When F-43m AlAs(110) on F-43m ZnSe(110) is calculated with r²SCAN+rVV10 with HSE06 band edges, the valence-band edge of AlAs above that of ZnSe is 0.566 eV and the conduction-band edge of AlAs above that of ZnSe is 0.205 eV. Experimentally, the interface of AlAs with ZnSe has a valence band offset of 0.2 eV (in size, (001) face, Se-rich interface).

When HfO2(010) [Pbca] covered by orthorhombic GeAsSe(001), fit 2 is calculated with r²SCAN+rVV10 with HSE06 band edges, the valence-band edge of GeAsSe above that of HfO2 is 1.57 eV and the conduction-band edge of GeAsSe above that of HfO2 is -2.16 eV.

When rock-salt HoN(100) covered by rhombohedral LiCoO2(0001) is calculated with r²SCAN+rVV10 with HSE06 band edges (remark: 4f levels left out), the valence-band edge of LiCoO2 above that of HoN is -1.86 eV and the conduction-band edge of LiCoO2 above that of HoN is 1.57 eV.

We ran r²SCAN+rVV10 with HSE06 band edges on tetragonal YPO4(100) covered by rhombohedral RbLuO2(0001) and found that its valence-band edge of RbLuO2 above that of YPO4 is 5.83 eV and its conduction-band edge of RbLuO2 above that of YPO4 is 3.13 eV.

When P63/mmc LiNbO2(0001) on P4/nmm Ba2OTe(001) is calculated with r²SCAN+rVV10 with HSE06 band edges, the valence-band edge of LiNbO2 above that of Ba2OTe is 1.14 eV and the conduction-band edge of LiNbO2 above that of Ba2OTe is 1.08 eV.

When hexagonal MoSe2(0001) covered by cubic CeO2(111) is calculated with r²SCAN+rVV10 with HSE06 band edges, the valence-band edge of CeO2 above that of MoSe2 is -1.83 eV and the conduction-band edge of CeO2 above that of MoSe2 is 0.246 eV.

When rhombohedral SmSI(0001) covered by monoclinic As2Te3(001) is calculated with r²SCAN+rVV10 with HSE06 band edges (remark: 4f levels left out), the valence-band edge of As2Te3 above that of SmSI is 1.92 eV and the conduction-band edge of As2Te3 above that of SmSI is -0.595 eV.

We ran r²SCAN+rVV10 with HSE06 band edges on orthorhombic SnS(100) covered by hexagonal MoSe2(0001) and found that its valence-band edge of MoSe2 above that of SnS is -0.602 eV and its conduction-band edge of MoSe2 above that of SnS is -0.430 eV.

When P-3m1 MgCl2(0001) on R-3m Ba3Nb2O8(0001) is calculated with r²SCAN+rVV10 with HSE06 band edges, the valence-band edge of MgCl2 above that of Ba3Nb2O8 is -3.27 eV and the conduction-band edge of MgCl2 above that of Ba3Nb2O8 is -2.46 eV.

When P-4m2 InGaAs2(100) [zincblende (110)] on I4/mmm Ba2PbO4(001) is calculated with r²SCAN+rVV10 with HSE06 band edges, the valence-band edge of InGaAs2 above that of Ba2PbO4 is 2.08 eV and the conduction-band edge of InGaAs2 above that of Ba2PbO4 is 0.227 eV.

We ran r²SCAN+rVV10 with HSE06 band edges on cubic K2SiF6(111) covered by trigonal La2O2S(0001) and found that its valence-band edge of La2O2S above that of K2SiF6 is 4.83 eV and its conduction-band edge of La2O2S above that of K2SiF6 is -1.29 eV.

We ran r²SCAN+rVV10 with HSE06 band edges on cubic YNiBi(110) covered by rhombohedral CdCN2(11-20) and found that its valence-band edge of CdCN2 above that of YNiBi is -2.17 eV and its conduction-band edge of CdCN2 above that of YNiBi is 1.21 eV.

When cubic SrTiO3(110) covered by orthorhombic PdSe2(001) is calculated with r²SCAN+rVV10 with HSE06 band edges, the valence-band edge of PdSe2 above that of SrTiO3 is 1.88 eV.

When antifluorite K2S(111) covered by cubic CdSe(110), fit 4 is calculated with r²SCAN+rVV10 with HSE06 band edges, the valence-band edge of CdSe above that of K2S is -0.173 eV and the conduction-band edge of CdSe above that of K2S is -2.14 eV.

When orthorhombic BaTiO3(010) covered by tetragonal Zn3P2(100), fit 2 is calculated with r²SCAN+rVV10 with HSE06 band edges, the valence-band edge of Zn3P2 above that of BaTiO3 is 3.18 eV and the conduction-band edge of Zn3P2 above that of BaTiO3 is 0.835 eV.

When orthorhombic MgSiN2(010) covered by M'-GdTaO4(001) is calculated with r²SCAN+rVV10 with HSE06 band edges (remark: 4f levels left out), the valence-band edge of GdTaO4 above that of MgSiN2 is -0.751 eV and the conduction-band edge of GdTaO4 above that of MgSiN2 is -0.737 eV.

When hexagonal BeO(10-10) covered by monoclinic ScTaO4(010) is calculated with r²SCAN+rVV10 with HSE06 band edges, the valence-band edge of ScTaO4 above that of BeO is -0.677 eV and the conduction-band edge of ScTaO4 above that of BeO is -4.48 eV.

We ran r²SCAN+rVV10 with HSE06 band edges on perovskite GdScO3(110) covered by antifluorite Li2O(111) (remark: 4f levels left out) and found that its valence-band edge of Li2O above that of GdScO3 is -0.718 eV and its conduction-band edge of Li2O above that of GdScO3 is -0.334 eV.

When rhombohedral Sb2Te3(0001) covered by orthorhombic AgCu2PS4(010) is calculated with r²SCAN+rVV10 with HSE06 band edges, the valence-band edge of AgCu2PS4 above that of Sb2Te3 is -1.13 eV and the conduction-band edge of AgCu2PS4 above that of Sb2Te3 is 1.15 eV.

We ran r²SCAN+rVV10 with HSE06 band edges on cubic SrS(100) covered by orthorhombic La4O4Se3(100) and found that its valence-band edge of La4O4Se3 above that of SrS is 0.223 eV and its conduction-band edge of La4O4Se3 above that of SrS is -0.965 eV.

When tetragonal CuGaS2(101) covered by rhombohedral CaPtF6(01-12) is calculated with r²SCAN+rVV10 with HSE06 band edges, the valence-band edge of CaPtF6 above that of CuGaS2 is -3.14 eV and the conduction-band edge of CaPtF6 above that of CuGaS2 is -0.678 eV.

When cubic CdSe(110) covered by cuprite Cu2O(110) is calculated with r²SCAN+rVV10 with HSE06 band edges, the valence-band edge of Cu2O above that of CdSe is 0.394 eV and the conduction-band edge of Cu2O above that of CdSe is 0.956 eV.

When cubic Cu3NbS4(110) covered by cubic ZnS(110) is calculated with r²SCAN+rVV10 with HSE06 band edges, the valence-band edge of ZnS above that of Cu3NbS4 is -0.803 eV and the conduction-band edge of ZnS above that of Cu3NbS4 is 0.0229 eV.

When cubic MgAl2O4(110) covered by cuprite Cu2O(110) is calculated with r²SCAN+rVV10 with HSE06 band edges, the valence-band edge of Cu2O above that of MgAl2O4 is 3.23 eV and the conduction-band edge of Cu2O above that of MgAl2O4 is -2.08 eV.

When cubic ZnSe(110) covered by cubic SrZrO3(110) is calculated with r²SCAN+rVV10 with HSE06 band edges, the valence-band edge of SrZrO3 above that of ZnSe is -2.04 eV and the conduction-band edge of SrZrO3 above that of ZnSe is 0.471 eV.

When I-42d CuAlSe2(103) on Cm AlGa3N4(010) [wurtzite (11-20)] is calculated with r²SCAN+rVV10 with HSE06 band edges, the valence-band edge of CuAlSe2 above that of AlGa3N4 is 1.49 eV and the conduction-band edge of CuAlSe2 above that of AlGa3N4 is 0.0634 eV.

When cubic Sc4C3(110) covered by orthorhombic CsS(101) is calculated with r²SCAN+rVV10 with HSE06 band edges, the valence-band edge of CsS above that of Sc4C3 is -2.34 eV and the conduction-band edge of CsS above that of Sc4C3 is -0.608 eV.

We ran r²SCAN+rVV10 with HSE06 band edges on tetragonal ZnSnAs2(110) covered by tetragonal AgInSe2(110) and found that its valence-band edge of AgInSe2 above that of ZnSnAs2 is -0.566 eV and its conduction-band edge of AgInSe2 above that of ZnSnAs2 is -0.327 eV.

We ran r²SCAN+rVV10 with HSE06 band edges on cubic C(100) covered by rhombohedral InBO3(10-14) and found that its valence-band edge of InBO3 above that of C is -2.34 eV and its conduction-band edge of InBO3 above that of C is -2.88 eV.

We ran r²SCAN+rVV10 with HSE06 band edges on Ibam SiSe2(110) on P4/nmm Ba2OTe(001) and found that its valence-band edge of SiSe2 above that of Ba2OTe is -1.60 eV and its conduction-band edge of SiSe2 above that of Ba2OTe is -1.36 eV.

When rhombohedral GeSb2Te4(0001) covered by orthorhombic RuSb2(010) is calculated with r²SCAN+rVV10 with HSE06 band edges, the valence-band edge of RuSb2 above that of GeSb2Te4 is -0.508 eV and the conduction-band edge of RuSb2 above that of GeSb2Te4 is -0.214 eV.

We ran r²SCAN+rVV10 with HSE06 band edges on cubic GaAs(100) covered by monoclinic ZnAs2(100) and found that its valence-band edge of ZnAs2 above that of GaAs is -0.325 eV and its conduction-band edge of ZnAs2 above that of GaAs is -0.751 eV.